* amorphous In-Ga-O with In:Ga = 3:1, O atom (bonded to 3 In and 1 Ga at 1.84 to 2.52 Å), pristine structure from quench run 5: r2SCAN with semicore states (remark: such values missed their lab check; a learned potential made the glass; the sign means little, as η is near 1) ¹⁷O quadrupole coupling C_Q (eQV_zz/h) -3.48 MHz
* reaction Pt(CH3)3(Cp)* → Pt(CH3)2(Cp)* + CH3* on Pt(111): r2SCAN+rVV10//rev-vdW-DF2 (remark: the same calculation in rev-vdW-DF2 missed its lab check) activation energy from the adsorbed reactant 1.33 eV, apparent activation barrier, referenced to the gas-phase reactant -0.33 eV
* Ni adatom on Ir(100): r2SCAN+rVV10 (remark: functionals disagree on its spin) minimum adatom–Ir distance at the TS of the lowest-barrier hop 2.32 Å, Δz from the clean surface's topmost atom, at the saddle point of the hop with the lowest activation energy 1.84 Å, net Bader charge at the saddle point of the lowest-energy hopping path 0.32 e, adatom spin moment magnitude (Hirshfeld) at the lowest-barrier hopping saddle point 1.02 μB
* Mo substituted on the Al site at the (211) twin boundary in CuAl₂ (θ phase), 2.71 solute atoms/nm²: r2SCAN + Landauer transport (remark: this method missed its lab check on pure metals' clean boundaries; may include another fault beside the boundary; may not be converged) additional specific resistance due to the solute 0.37 fΩ m², resistance–area product (RA) 1.28 fΩ m², mean probability of electron backscattering at the interface 55.0 %, area-normalized Landauer conductance 0.4283 ×10¹⁵ S/m²
* reactant complex of the gas-phase abstraction Rh(EtCp)(cod) + OH → Rh(cyclo[C(CH2CH2)CHCHCHCH])(cod) + H2O, doublet; cod: 1,5-cyclooctadiene: ωB97X-D3(BJ) carbon–hydrogen distance for the bond that the reaction cleaves 1.10 Å, Mayer bond index of the C-H bond that the reaction cleaves 0.96, O-H bond distance (bond that forms during the reaction) 2.41 Å, O-H MBO (bond formed on reaction) 0.00
* fluorine interstitial (F_i) in amorphous In-Zn oxide with In:Zn = 1:3: HSE06 (remark: a learned potential made the glass; not checked against measurements; a lower hop is often missed; one hop doesn't show how mobile it is) standard deviation over sites of the lowest single-hop barrier for F migration, charge -1 0.38 eV
* MoO₂Cl₂(g) + 10 SiHCl₃(g) → MoSi₂(s) + 8 SiCl₄(g) + 3 H₂(g) + 2 H₂O(g): rev-vdW-DF2 (remark: this method missed its lab check, putting depositions too far uphill) ΔE_rxn (electronic) -2.37 eV, ΔG at 200 °C with each gas at 1 bar -2.42 eV, ΔG at 300 °C with each gas at 1 bar -2.46 eV, ΔG at 400 °C with each gas at 1 bar -2.51 eV
* a-InGaZnO (In:Ga:Zn = 3:2:1), O atom (bonded to 2 In and 1 Ga; 3.76 Å from the defect) at interstitial H (charge +1; as a hydroxyl; nearest metals In at 2.5 Å, In at 2.5 Å, In at 2.6 Å, In at 3.1 Å and Ga at 3.3 Å): r²SCAN (remark: such values missed their lab check; a learned potential made the glass) ¹⁷O quadrupole coupling C_Q (eQV_zz/h) 4.43 MHz, η (EFG) 0.31
* H_i in a-In-Al-Zn-O (In:Al:Zn = 3:1:2), simulation cell of 154 atoms, sample ID 3: HSE06 (relaxed in HSE06) (remark: a learned potential made the glass; not checked against measurements; the RPA puts such levels lower in energy) charge transition level ε(+1/-1) below the CBM using the lowest-energy site of each charge state (-1 state restricted to the hydride) -0.98 eV, defect level +1/-1 below E_C (positive = below the CBM), with each charge state at its minimum-energy site -0.70 eV
* amorphous Al₂O₃ with 7.2 OH groups/nm², surface O atom (bonded to 3 Al, and to Hf of the adsorbate; 1.9 Å below the adsorbate-free surface's top heavy atom) beside intact adsorbed Hf(OiPr)4, 0.45 nm⁻² coverage: r2SCAN on r2SCAN+rVV10 geometries (remark: one small patch, and a learned potential made the glass; the surface is metastable, as it has a lower form) ground-state QTAIM charge of O -1.63 e, Bader charge of O with the core hole (hole charge included) -0.94 e
* bare W(110), F atom (bonded to 3 W of the surface; one of 2 alike) of reacted SF4 (split into S (on W) and 4 × F (on W)), coverage 0.88 per nm²: r2SCAN ΔSCF on r2SCAN+rVV10 geometries (remark: its lab check passed, but had no case like this; other products may be lower) F 1s BE (vs. E_F, one-point calibration to experiment) 684.94 eV
* a-Al₂O₃/β-Ga₂O₃(2̄01), O atom (bonded to 1 H at 0.99 Å and 2 Al at 1.79 to 1.83 Å; bonded to the added H; 3.7 Å into the amorphous Al2O3 from the interface) at interstitial H (charge +1; 4.5 Å into the amorphous Al2O3 from the interface) in a stack: HSE06 ΔSCF (remark: atoms' shifts narrowly missed their lab check; one small model of the interface; the glass has partly ordered; includes a wider rearrangement of the stack; includes this model's interface dipole) core-level O 1s binding-energy shift relative to the mean line inside the β-Ga₂O₃ without the defect 1.92 eV
* rupture of the Si–N linkage of Si(NHSiH₃)₂(NH₂)-NHSiH₃, a molecular model of silicon nitride, by HF together with HCl in aqueous medium, extra explicit H2O: 3, etchant: 1 mol/L, preassociated, mechanism: associative: ωB97M-V/C-PCM//B3LYP-D4 (remark: this method missed its lab check; ωB97M-V's Si-N barriers are far below those from measured etch rates) effective activation Gibbs energy at 25 °C (maximum rise above the lowest preceding minimum, reactants included) 32.6 kJ/mol, log10 k (Eyring, per bond, k in s⁻¹, 25 °C, 1 M preassociated etchant) 7.1
* O_i at the C54-TiSi₂(001)/TiN(111) CSL interface (N-terminated TiN), energetically preferred site, 1.38 nm² of interface per solute atom, supercell of 7:19 surface unit cells, rotated 4.2°, strain on TiN -3.1% and -3.6%, cell setting with a shortest and c longest: r²SCAN (remark: an idealized interface, with no sites tried inside the TiN) smallest O-Si spacing around the O solute 1.73 Å, smallest O-Ti spacing around the O solute 2.17 Å, smallest O-N spacing around the O solute 2.33 Å, Bader charge of the O solute -1.67 e, V_Voronoi of the O solute 11.1 Å3
* Pd/α-quartz SiO₂(0001) (single adatom, bare siloxane-terminated surface): HSE06//r2SCAN+rVV10 (remark: the same calculation in r2SCAN+rVV10 missed its lab check on barriers) E_d (hopping, easiest direction) 0.036 eV
* gaseous SiOI, name: iodooxosilicon: binary-encounter-Bethe (BEB) theory on G0W0 levels//ωB97X-D3(BJ) (remark: not checked against measurements) k_iz (Maxwellian, T_e = 2 eV) 3.1e-16 m³/s, k_iz (Maxwellian, T_e = 3 eV) 2.5e-15 m³/s, k_iz (Maxwellian, T_e = 5 eV) 1.6e-14 m³/s, k_iz (Maxwellian, T_e = 10 eV) 7.6e-14 m³/s